Calculated properties

reaction Ru(C2H5)Cp(CO)2* → Ru(CH3CH)Cp(CO)2* + H* on Ru(0001) precovered with 5.0 O per nm², simulation cell of 1.59 nm² in the surface plane / harmonic transition-state theory on optB88-vdW//rev-vdW-DF2 (remark: the same calculation in rev-vdW-DF2 missed its lab check on clean surfaces' barriers; may be too fast, as any rise to the separated fragments isn't counted) / log10 of the rate constant of the forward reaction in s⁻¹ at 200 °C: 7.9 / log10 of the rate constant of the forward reaction in s⁻¹ at 300 °C: 8.7 / log10 of the rate constant of the forward reaction in s⁻¹ at 400 °C: 9.3 / log10 of the reactive sticking coefficient at 300 °C, neglecting site blocking by the layer: 0.0
the reaction Mo((CH3)3CN)2(N(CH3)2)2* → Mo(CH3C(CH2)(CH3)N)((CH3)3CN)(N(CH3)2)2* + H* on Mo(110) precovered with 4.6 NH per nm², 1.75 nm² cell / harmonic transition-state theory on optB88-vdW//rev-vdW-DF2 (remark: the same calculation in rev-vdW-DF2 missed its lab check on clean surfaces' barriers; may be too fast, as any rise to the separated fragments isn't counted) / log10 of the rate constant of the forward reaction in s⁻¹ at 200 °C: 5.5 / log10 of the rate constant of the forward reaction in s⁻¹ at 300 °C: 6.8 / log10 of the rate constant of the forward reaction in s⁻¹ at 400 °C: 7.7 / log10 of the reactive sticking coefficient at 300 °C, neglecting site blocking by the layer: 0.0